amorphous In-Ga oxide (In:Ga = 1:5), O atom (bonded to 3 Ga; 3.90 Å from the defect) at interstitial H (charge +1; as a hydroxyl; nearest metals Ga at 2.5 Å, Ga at 2.6 Å, In at 2.7 Å, Ga at 3.2 Å and Ga at 3.4 Å); HSE06 on r2SCAN geometries (remark: such values missed their lab check; a learned potential made the glass; includes a lasting rearrangement of the glass); C_Q(¹⁷O) 3.90 MHz
non-crystalline In–Ga–Zn oxide with [In]:[Ga]:[Zn] = 10:1:1, O atom (bonded to 4 In; 2.92 Å from the defect) at an O vacancy holding one H (charge +1; as H on metal; the missing O was bonded to 3 In and 1 Ga; nearest metals Ga at 1.9 Å, In at 2.3 Å, In at 2.5 Å, In at 2.8 Å and In at 3.5 Å); DFT-r2SCAN (remark: such values missed their lab check; a learned potential made the glass); C_Q(¹⁷O) 2.33 MHz; η (EFG) 0.58
amorphous InGaZnO4 with a low mass density of 5.53 g cm⁻³, O atom (bonded to 3 In; to 4 In without the defect; 2.58 Å from the defect) at an O vacancy with one H 3.2 Å away (charge -1; as H on metal; the missing O was bonded to 3 In and 1 Ga; the metals nearest to the vacant site are Zn at 1.4 Å, In at 1.8 Å, In at 2.3 Å, Ga at 3.0 Å and Ga at 3.5 Å); HSE06 on r2SCAN geometries (remark: such values missed their lab check; a learned potential made the glass; metals trap two of the electrons, and in HSE06 such forms are almost never as stable as charge +1; includes a lasting rearrangement of the glass); C_Q(¹⁷O) 5.35 MHz
amorphous In-Ga-Zn oxide (In:Ga:Zn = 5:1:6), O atom (bonded to 1 In and 3 Zn at 1.93 to 2.16 Å) (the higher in coupling of 2 such), defect-free, quenched sample 6; LAK on r2SCAN geometries (remark: such values missed their lab check; a learned potential made the glass); C_Q(¹⁷O) 2.33 MHz
glassy In2O3, O atom (bonded to 4 In; 1.70 Å from the defect) at an O vacancy (charge +2; the missing O was bonded to 3 In; nearest metals In at 2.0 Å, In at 2.1 Å, In at 2.2 Å, In at 3.4 Å and In at 3.6 Å); LAK on r2SCAN geometries (remark: such values missed their lab check; a learned potential made the glass); C_Q(¹⁷O) -2.56 MHz
glassy Ga2O3, O atom (bonded to 3 Ga; 3.96 Å from the defect) at interstitial H (charge -1; as H on metal; nearest metals Ga at 1.6 Å, Ga at 2.5 Å, Ga at 3.0 Å, Ga at 3.2 Å and Ga at 3.3 Å); LAK on r2SCAN geometries (remark: such values missed their lab check; a learned potential made the glass; usually not the lowest form at this charge; includes a lasting rearrangement of the glass); C_Q(¹⁷O) 4.40 MHz
amorphous indium zinc oxide with an atomic In:Zn ratio of 2:1, O atom (bonded to 2 In and 1 Zn; 2.82 Å from the defect) at interstitial H (charge -1; as H on metal; nearest metals Zn at 1.7 Å, In at 2.0 Å, Zn at 2.5 Å, In at 3.1 Å and In at 3.3 Å); LAK on r2SCAN geometries (remark: such values missed their lab check; a learned potential made the glass; usually not the lowest form at this charge; includes a lasting rearrangement of the glass); C_Q(¹⁷O) 4.88 MHz
amorphous indium gallium oxide with an atomic In:Ga ratio of 3:1, O atom (bonded to 4 In; 3.06 Å from the defect) at interstitial H (charge -1; as H on metal; nearest metals In at 1.8 Å, Ga at 2.1 Å, In at 2.7 Å, In at 2.9 Å and In at 3.3 Å); HSE06 on r2SCAN geometries (remark: such values missed their lab check; a learned potential made the glass; usually not the lowest form at this charge); C_Q(¹⁷O) -1.60 MHz
amorphous In-Zn oxide (In:Zn = 1:2), O atom (neighbours Zn at 1.96 Å (which has 4 O), In at 2.06 Å (5 O), In at 2.09 Å (6 O); 2.58 Å from the defect) at an O vacancy with two H 4.3 Å away (charge 0; as two H on metals; the missing O was bonded to 4 In; the metals nearest to the vacant site are In at 2.2 Å, In at 2.7 Å, In at 2.7 Å, In at 2.9 Å and Zn at 3.0 Å); HSE06 on r2SCAN geometries (remark: such values missed their lab check; a learned potential made the glass; includes a lasting rearrangement of the glass; the sign means little, as η is near 1); C_Q(¹⁷O) -3.70 MHz; η (EFG) 0.99
non-crystalline In–Ga–Zn oxide with [In]:[Ga]:[Zn] = 1:3:6, O atom (bonded to 1 Ga and 3 Zn; 3.66 Å from the defect) at an O vacancy (charge +2; the missing O was bonded to 1 Ga and 3 Zn; nearest metals Zn at 2.2 Å, Ga at 2.3 Å, Zn at 2.5 Å, Zn at 2.6 Å and Ga at 3.1 Å); HSE06 on r2SCAN geometries (remark: such values missed their lab check; a learned potential made the glass; includes a lasting rearrangement of the glass; the sign means little, as η is near 1); C_Q(¹⁷O) -2.78 MHz
non-crystalline In–Ga–Zn oxide with [In]:[Ga]:[Zn] = 1:1:2, O atom (bonded to 1 Ga and 3 Zn; 3.55 Å from the defect) at an O vacancy holding one H (charge -1; as H on metal; the missing O was bonded to 1 Ga and 2 Zn; nearest metals Zn at 1.6 Å, Ga at 1.7 Å, Zn at 2.1 Å, Zn at 3.2 Å and Ga at 3.3 Å); DFT-r2SCAN (remark: such values missed their lab check; a learned potential made the glass; it may ionize in a larger cell; metals trap two of the electrons, and in HSE06 such forms are almost never as stable as charge +1); C_Q(¹⁷O) 1.90 MHz; η (EFG) 0.85
amorphous gallium zinc oxide with an atomic Ga:Zn ratio of 1:5, O atom (bonded to 4 Zn at 1.96 to 2.05 Å) (the lower in coupling of 2 such), defect-free, quenched sample 6; LAK on r2SCAN geometries (remark: such values missed their lab check; a learned potential made the glass; the sign means little, as η is near 1); C_Q(¹⁷O) -2.04 MHz
non-crystalline In–Ga–Zn oxide with [In]:[Ga]:[Zn] = 2:3:1, O atom (bonded to 2 In, 1 Ga and 1 Zn at 2.02 to 2.21 Å), defect-free, quenched sample 3; LAK on r2SCAN geometries (remark: such values missed their lab check; a learned potential made the glass); C_Q(¹⁷O) -1.99 MHz
non-crystalline In–Ga–Zn oxide with [In]:[Ga]:[Zn] = 1:4:1, O atom (bonded to 1 In and 2 Ga; 2.94 Å from the defect) at interstitial H (charge +1; as a hydroxyl; nearest metals Ga at 2.5 Å, Ga at 2.5 Å, Ga at 2.8 Å, Ga at 2.8 Å and In at 3.0 Å); HSE06 on r2SCAN geometries (remark: such values missed their lab check; a learned potential made the glass); C_Q(¹⁷O) 4.91 MHz
amorphous indium zinc oxide with an atomic In:Zn ratio of 1:3, O atom (bonded to 1 In and 3 Zn; 2.52 Å from the defect) at an O vacancy holding one H (charge -1; as H on metal; the missing O was bonded to 2 In and 2 Zn; nearest metals Zn at 2.1 Å, In at 2.2 Å, In at 2.3 Å, Zn at 2.8 Å and Zn at 3.0 Å); LAK on r2SCAN geometries (remark: such values missed their lab check; a learned potential made the glass; it may ionize in a larger cell; metals trap two of the electrons, and in HSE06 such forms are almost never as stable as charge +1); C_Q(¹⁷O) 2.11 MHz
amorphous indium gallium oxide with an atomic In:Ga ratio of 1:1, O atom (bonded to 3 Ga; 2.44 Å from the defect) at an O vacancy (charge +2; the missing O was bonded to 1 In and 3 Ga; nearest metals Ga at 2.2 Å, Ga at 2.3 Å, Ga at 2.3 Å, In at 2.7 Å and Ga at 3.0 Å); HSE06 on r2SCAN geometries (remark: such values missed their lab check; a learned potential made the glass); C_Q(¹⁷O) 6.73 MHz
amorphous gallium zinc oxide with an atomic Ga:Zn ratio of 1:2, O atom (bonded to 1 Ga and 2 Zn at 1.82 to 1.92 Å), defect-free, quenched sample 4; LAK on r2SCAN geometries (remark: such values missed their lab check; a learned potential made the glass); C_Q(¹⁷O) 5.18 MHz
non-crystalline In–Ga–Zn oxide with [In]:[Ga]:[Zn] = 2:1:2, O atom (bonded to 1 In, 2 Ga and 1 Zn; 2.82 Å from the defect) at an O vacancy (charge +2; the missing O was bonded to 2 In and 1 Zn; nearest metals In at 2.3 Å, Zn at 2.6 Å, Zn at 2.8 Å, In at 2.9 Å and Zn at 3.2 Å); LAK on r2SCAN geometries (remark: such values missed their lab check; a learned potential made the glass); C_Q(¹⁷O) 1.88 MHz
amorphous gallium zinc oxide with an atomic Ga:Zn ratio of 5:1, O atom (bonded to 3 Ga at 1.80 to 1.93 Å), defect-free, quenched sample 7; LAK on r2SCAN geometries (remark: such values missed their lab check; a learned potential made the glass); C_Q(¹⁷O) 5.27 MHz
amorphous indium gallium oxide with an atomic In:Ga ratio of 2:1, O atom (bonded to 1 In and 3 Ga; to 1 In and 2 Ga without the defect; 2.85 Å from the defect) at interstitial H (charge -1; as H on metal; nearest metals Ga at 1.5 Å, In at 2.5 Å, Ga at 2.6 Å, Ga at 3.1 Å and In at 3.4 Å); DFT-r2SCAN (remark: such values missed their lab check; a learned potential made the glass; usually not the lowest form at this charge; includes a lasting rearrangement of the glass); C_Q(¹⁷O) 3.81 MHz; η (EFG) 0.64
amorphous In-Ga-Zn oxide (In:Ga:Zn = 4:1:1), O atom (bonded to 2 In and 2 Zn; 3.33 Å from the defect) at an O vacancy holding two H (charge +2; as one H on metal and a hydroxyl; the missing O was bonded to 4 In; nearest metals In at 2.1 Å, In at 2.3 Å, In at 2.5 Å, In at 2.6 Å and Ga at 3.3 Å); LAK on r2SCAN geometries (remark: such values missed their lab check; a learned potential made the glass); C_Q(¹⁷O) -1.53 MHz
non-crystalline In–Ga–Zn oxide with [In]:[Ga]:[Zn] = 1:3:2, O atom (bonded to 1 In, 1 Ga and 2 Zn; 3.03 Å from the defect) at an O vacancy (charge 0; the missing O was bonded to 1 In, 1 Ga and 2 Zn; nearest metals In at 1.5 Å, Zn at 1.8 Å, Ga at 2.0 Å, Zn at 2.5 Å and Ga at 3.6 Å); HSE06 on r2SCAN geometries (remark: such values missed their lab check; a learned potential made the glass); C_Q(¹⁷O) 2.86 MHz
amorphous indium gallium oxide with an atomic In:Ga ratio of 1:2, O atom (bonded to 2 In and 1 Ga; to 3 In and 1 Ga without the defect; 3.82 Å from the defect) at interstitial H (charge -1; as H on metal; nearest metals Ga at 1.8 Å, In at 2.0 Å, In at 2.7 Å, Ga at 3.2 Å and In at 3.4 Å); LAK on r2SCAN geometries (remark: such values missed their lab check; a learned potential made the glass; usually not the lowest form at this charge); C_Q(¹⁷O) 3.71 MHz
amorphous indium zinc oxide with an atomic In:Zn ratio of 5:1, O atom (neighbours Zn at 2.03 Å (which has 4 O), In at 2.12 Å (5 O), In at 2.20 Å (6 O), In at 2.38 Å (5 O); 3.1 Å from the defect) at an O vacancy holding one H (charge +1; as H on metal; the missing O was bonded to 3 In; nearest metals In at 1.9 Å, In at 2.0 Å, In at 2.1 Å, In at 3.6 Å and In at 3.7 Å); DFT-r2SCAN (remark: such values missed their lab check; a learned potential made the glass); C_Q(¹⁷O) 1.17 MHz; η (EFG) 0.43
amorphous indium zinc oxide with an atomic In:Zn ratio of 1:1, O atom (bonded to 3 In and 2 Zn; 3.32 Å from the defect) at an O vacancy holding one H (charge -1; as H on metal; the missing O was bonded to 3 In; nearest metals In at 2.1 Å, In at 2.2 Å, In at 2.3 Å, Zn at 3.1 Å and Zn at 3.2 Å); LAK on r2SCAN geometries (remark: such values missed their lab check; a learned potential made the glass; it may ionize in a larger cell; metals trap two of the electrons, and in HSE06 such forms are almost never as stable as charge +1); C_Q(¹⁷O) 1.02 MHz
non-crystalline In–Ga–Zn oxide with [In]:[Ga]:[Zn] = 1:1:4, O atom (bonded to 1 In, 1 Ga and 1 Zn; to 1 In, 1 Ga and 2 Zn without the defect; 1.60 Å from the defect) at interstitial H (charge -1; as a hydroxyl; nearest metals Zn at 2.3 Å, Zn at 2.7 Å, Zn at 2.7 Å, Ga at 2.8 Å and In at 2.8 Å); LAK on r2SCAN geometries (remark: such values missed their lab check; a learned potential made the glass; metals trap two of the electrons, and in HSE06 such forms are almost never as stable as charge +1; includes a lasting rearrangement of the glass); C_Q(¹⁷O) 2.96 MHz
non-crystalline In–Ga–Zn oxide with [In]:[Ga]:[Zn] = 3:2:1, O atom (bonded to 1 In, 1 Ga and 2 Zn at 1.86 to 2.44 Å), defect-free, quenched sample 7; r2SCAN with semicore states (remark: such values missed their lab check; a learned potential made the glass); C_Q(¹⁷O) -1.64 MHz
non-crystalline In–Ga–Zn oxide with [In]:[Ga]:[Zn] = 1:2:1, O atom (bonded to 1 In and 2 Ga; 3.79 Å from the defect) at interstitial H (charge +1; as a hydroxyl; nearest metals Ga at 2.3 Å, Ga at 2.4 Å, In at 2.8 Å, Ga at 2.9 Å and In at 3.0 Å); HSE06 on r2SCAN geometries (remark: such values missed their lab check; a learned potential made the glass; includes a lasting rearrangement of the glass); C_Q(¹⁷O) 5.44 MHz
non-crystalline In–Ga–Zn oxide with [In]:[Ga]:[Zn] = 2:1:3, O atom (bonded to 1 In, 1 Ga and 2 Zn; 3.69 Å from the defect) at an O vacancy holding two H (charge +2; as one H on metal and a hydroxyl; the missing O was bonded to 4 In; nearest metals In at 2.2 Å, In at 2.2 Å, In at 2.5 Å, Zn at 3.0 Å and In at 3.1 Å); LAK on r2SCAN geometries (remark: such values missed their lab check; a learned potential made the glass; includes a lasting rearrangement of the glass); C_Q(¹⁷O) 1.36 MHz
amorphous gallium zinc oxide with an atomic Ga:Zn ratio of 2:1, O atom (bonded to 1 Ga and 2 Zn at 1.81 to 2.03 Å), defect-free, quenched sample 6; r2SCAN with semicore states (remark: such values missed their lab check; a learned potential made the glass); C_Q(¹⁷O) 4.01 MHz
non-crystalline In–Ga–Zn oxide with [In]:[Ga]:[Zn] = 3:1:1, O atom (bonded to 3 In and 1 Zn; 3.91 Å from the defect) at an O vacancy holding one H (charge -1; as H on metal; the missing O was bonded to 3 In and 1 Zn; nearest metals In at 2.0 Å, Zn at 2.2 Å, In at 2.3 Å, In at 2.3 Å and Ga at 3.0 Å); DFT-r2SCAN (remark: such values missed their lab check; a learned potential made the glass; it may ionize in a larger cell; metals trap two of the electrons, and in HSE06 such forms are almost never as stable as charge +1; includes a lasting rearrangement of the glass); C_Q(¹⁷O) -0.87 MHz; η (EFG) 0.41
non-crystalline In–Ga–Zn oxide with [In]:[Ga]:[Zn] = 2:1:1, O atom (bonded to 1 In, 2 Ga and 1 Zn; 3.13 Å from the defect) at interstitial H (charge -1; as H on metal; nearest metals In at 1.8 Å, Ga at 1.9 Å, Ga at 2.7 Å, Ga at 3.2 Å and In at 3.2 Å); DFT-r2SCAN (remark: such values missed their lab check; a learned potential made the glass; the structure isn't a minimum in HSE06; usually not the lowest form at this charge; includes a lasting rearrangement of the glass); C_Q(¹⁷O) -2.24 MHz; η (EFG) 0.66